{"formula": "Cu2Br3Cl", "sg": "C2/m, #12", "xc": "r²SCAN+rVV10", "distance between the nearest copper and chlorine atoms [Å]": 2.30, "distance between the nearest copper and bromine atoms [Å]": 2.41}
{"formula": "CaUO8Se2", "sg": "P-1, #2", "xc": "r2SCAN", "formation energy from the elements [eV per atom]": -2.2}
{"formula": "TiNi3Pt4", "sg": "I4/mmm", "xc": "r2SCAN", "formation energy from the elements [eV per atom]": -0.5}
{"formula": "NpBaRbO4", "sg": "I4mm, #107", "xc": "r²SCAN+U", "abs(m_spin) on Np (SOC) [μB]": 1.64}
{"formula": "Mg2YLa4", "sg": "R-3m, #166", "xc": "r2SCAN", "ω_p [eV]": 2.64, "Fermi-surface rms average of v_F [×10⁵ m/s]": 2.89, "bulk resistivity × electron mean free path [×10⁻¹⁶ Ω m²]": 21.4, "min. plasma freq. [eV]": 2.32, "maximum plasma frequency [eV]": 2.79, "ρλ product along the best axis [×10⁻¹⁶ Ω m²]": 19.1}
{"formula": "Co2K3Cl2F5", "sg": "Imm2, #44", "xc": "r²SCAN+U", "electron effective mass for density of states calculations [m0]": 43, "300 K effective density of conduction-band states N_C [cm⁻³]": 7.2e+21, "ΔE to next CB (same spin) [eV]": 0.00, "hole effective mass [m0]": 22, "m_dh* [m0]": 18, "N_v at 300 K [cm⁻³]": 1.9e+21}
{"formula": "AgPtPdB", "sg": "R3m, #160", "xc": "r2SCAN", "⟨V_Bader⟩(Pd) [Å³]": 15.9, "⟨V_Bader⟩(Pt) [Å³]": 17.6, "⟨V_Bader⟩(Ag) [Å³]": 18.0, "⟨V_Bader⟩(B) [Å³]": 5.8}
{"formula": "Sr2Pb2EuCu3O8", "sg": "P4/mmm", "xc": "r²SCAN shifted to the HSE06 gap", "RI (long-wavelength limit)": 2.50, "ε_inf": 6.25, "index of refraction n for 589 nm light": 3.17, "long-wavelength Δn": 0.245, "birefringence value (Δn) at λ = 589 nm": 0.682, "direct absorption onset at α = 1 μm⁻¹ [eV]": 1.97}
{"formula": "PuAgTlBr5", "sg": "C2/c, #15", "xc": "r²SCAN+U", "VBM offset between the two spin channels [eV]": 0.42, "conduction band edge splitting ΔE_c between spin channels [eV]": 1.69}
{"formula": "Nb2TiSe2S4", "sg": "R3m, #160", "xc": "r²SCAN+rVV10", "mean net atomic charge of Ti from Bader analysis [e]": 1.63, "mean net atomic charge of Nb from Bader analysis [e]": 1.75, "mean net atomic charge of Se from Bader analysis [e]": -0.80, "mean net atomic charge of S from Bader analysis [e]": -0.88}
{"formula": "Pd4Ba3P4", "sg": "C2/m, #12", "xc": "r2SCAN", "real part of the dielectric function at 633 nm": 1.9, "absorptive part ε_2 of the complex permittivity for 633 nm light": 7.3}
{"formula": "Fr2CuAsCl6", "sg": "Fm-3m", "xc": "r²SCAN+rVV10", "conduction-band effective mass [m0]": 0.36}
{"formula": "Ni4MnLa2Ge3", "sg": "P-4m2, #115", "xc": "r2SCAN", "largest sphere-integrated spin magnetisation [μB]": 3.73}
{"formula": "AlInP2Se8", "sg": "P222, #16", "xc": "HSE06", "computed smallest direct band-gap energy E_g,dir [eV]": 2.72, "computed electronic band gap E_g with SOC included [eV]": 2.67}
{"formula": "Ag2CaGe", "sg": "Cm, #8", "xc": "r2SCAN", "⟨V_Bader⟩(Ca) [Å³]": 14.2, "⟨V_Bader⟩(Ag) [Å³]": 23.4, "⟨V_Bader⟩(Ge) [Å³]": 22.4}
{"formula": "PtSr", "sg": "Cmcm, #63", "xc": "r2SCAN", "formation energy from the elements [eV per atom]": -0.9}